{"compound": "zircon-type hafnium silicate", "system": "boron dopant on a silicon site neighboring an yttrium dopant on a hafnium site (B_{Si}–Y_{Hf}), charge -1, spin 1/2, about Cs symmetry, nucleus: B with 4 O at 1.46 to 1.49 Å, part of the defect, 1.48 Å from the atom with the most spin", "method": "r2SCAN on HSE06 geometries", "quadrupole coupling eQVzz/h of ¹¹B [MHz]": 0.77, "net spin on the atom (in its Voronoi cell) [electrons]": -0.014}
{"compound": "h-BN", "space_group": "P63/mmc", "system": "B on N's site next to Mg on B's site, at the measured lattice, charge 0, spin 1/2, about C1 symmetry, nucleus: B with 2 B at 1.60 to 1.61 Å, part of the defect and with the most spin", "method": "r2SCAN on HSE06 geometries", "quadrupole coupling eQVzz/h of ¹¹B [MHz]": -5.71, "net spin on the atom (in its Voronoi cell) [electrons]": 0.541}
{"compound": "wurtzite gallium nitride", "system": "boron dopant on a gallium site neighboring an indium dopant on a gallium site (B_{Ga}–In_{Ga}), charge +1, spin 1/2, about C1 symmetry, nucleus: B with 3 N at 1.51 to 1.54 Å, part of the defect, 2.78 Å from the atom with the most spin", "method": "hybrid DFT (HSE06)", "quadrupole coupling eQVzz/h of ¹¹B [MHz]": 3.71, "field-gradient asymmetry η": 0.04, "net spin on the atom (in its Voronoi cell) [electrons]": 0.000, "net p spin on the atom (in its PAW sphere) [electrons]": -0.005}
{"compound": "4H-silicon carbide", "space_group": "P63mc, #186", "system": "boron dopant on a silicon site neighboring a beryllium dopant on a silicon site (B_{Si}–Be_{Si}), 4H polytype, charge 0, spin 1/2, on the hexagonal site of Si and the hexagonal site of Si, about C1 symmetry, nucleus: B with 4 C at 1.60 to 1.91 Å, part of the defect, 3.54 Å from the atom with the most spin", "method": "r2SCAN on HSE06 geometries", "remark": "the cell is far too small for this state", "quadrupole coupling eQVzz/h of ¹¹B [MHz]": 1.79, "net spin on the atom (in its Voronoi cell) [electrons]": 0.002}